r²SCAN predicts that a free-standing 0.37 nm thick (10-10) film of TaSi2 (P6222) (5 atomic layers, both faces Si-terminated and cut 0.66 Å above the next Si layer) has an optimized spacing between layers 1 and 2, counted from the top surface of 0.861 Å, an optimized spacing between layers 2 and 3, counted from the top surface of 0.405 Å and an optimized spacing between layers 3 and 4, counted from the top surface of 0.405 Å.

r²SCAN gives a substrate-free layer, 3.11 nm thick, parallel to the (101̄0) plane of rhenium (P6₃/mmc) (26 atomic layers, both faces Re-terminated and cut 0.80 Å above the next layer) an optimized spacing between layers 1 and 2, counted from the top surface of 0.669 Å, an optimized spacing between layers 2 and 3, counted from the top surface of 1.588 Å and an optimized spacing between layers 3 and 4, counted from the top surface of 0.784 Å.

r²SCAN predicts that a free-standing 0.84 nm thick (100) film of PdSi (Pnma) (12 atomic layers, both faces Si-terminated and cut 0.97 Å above the next Pd layer) has an optimized spacing between layers 1 and 2, counted from the top surface of 0.882 Å, an optimized spacing between layers 2 and 3, counted from the top surface of 0.016 Å and an optimized spacing between layers 3 and 4, counted from the top surface of 0.880 Å.